Task: estimate the GGA-PBEsol result for HgSeTeZn (R3m, No. 160) (-1.5% biaxial strain in the (10-10) plane).
Answer: calculated bandgap 0.00 eV

Task: estimate the vdW-DF2 result for AgCl6Cs2La (Fm-3m, No. 225).
Answer: calculated bandgap 3.47 eV

Task: estimate the GGA-PBE result for Ag3CuPd2Sn2 (Amm2, No. 38).
Answer: calculated bandgap 0.00 eV

Task: estimate the GGA-PBEsol result for GeSSnTe (Cm, No. 8) (-3% uniaxial strain along [010]) (remark: doubtful: this method may have relaxed the cell to another structure than the given one).
Answer: calculated bandgap 0.00 eV

Task: estimate the rSCAN result for H (Cmmm, No. 65) (+0.75% shear strain between [010] and [100]).
Answer: calculated bandgap 8.72 eV
Experiment gives unstrained H2 (solid, P63/mmc) an optical gap of 11.1 eV (solid hydrogen, absorption edge, approximate).

Q: What does r²SCAN give for Au3Cu3Sn2 (Amm2, No. 38) (-3% uniaxial strain along [010])?
A: The calculated bandgap is 0.00 eV.

Q: What does r²SCAN give for Nb4AsP3 (C2) (+3% shear strain between [001] and [010])?
A: The calculated bandgap is 0.00 eV.

Task: estimate the GGA-PBE result for an ultrathin sheet of GeTe.
Answer: calculated bandgap 0.91 eV

Task: estimate the r²SCAN result for BaTiO3 (Amm2) (+2% biaxial strain in the (100) plane, other dimensions held).
Answer: calculated bandgap 2.87 eV
Experiment gives unstrained BaTiO3 (tetragonal, P4mm) a band gap of 3.3 eV.

Task: estimate the GGA-PBEsol result for AsLiMn (P4/nmm, No. 129) (+0.5% biaxial strain in the (001) plane) (remark: doubtful: the gap is so narrow that the bands may be crossed or inverted).
Answer: calculated bandgap 0.10 eV

Q: What does DFT-LDA give for an ultrathin sheet of S4SeTe3Zr4 (on the lattice of Sn4S4Te3Se) (remark: doubtful: the gap is so narrow that the bands may be crossed or inverted)?
A: The calculated bandgap is 0.06 eV.

Task: estimate the GGA-PBE result for Ge3LiSr2 (Pnnm, No. 58) (-2% uniaxial strain along [010]).
Answer: calculated bandgap 0.00 eV